w-AlN
functional: hybrid DFT (HSE06)
computed smallest valence-to-conduction band separation at the same k-point: 5.62 eV
experiment: band gap 5.9 eV (hexagonal, 293 K)

rhombohedral Ba<sub>2</sub>CuO<sub>2</sub>Cl (R-3m, #166)
functional: hybrid DFT (HSE06)
computed smallest valence-to-conduction band separation at the same k-point: 3.88 eV